Si, aluminum on a lattice site neighboring gold on a lattice site, charge +1, spin 1/2, about Cs symmetry, nucleus: Au with 3 Si at 2.42 to 2.45 Å and 1 Al at 2.56 Å, part of the defect, 2.42 Å from the atom with the most spin; HSE06; Voronoi atomic spin population ρ: 0.148 electrons; local s-channel spin population (PAW-sphere projection): -0.004 electrons; Np↑ − Np↓ in the atom's PAW sphere: 0.081 electrons; integrated d spin density inside the atomic PAW sphere: 0.021 electrons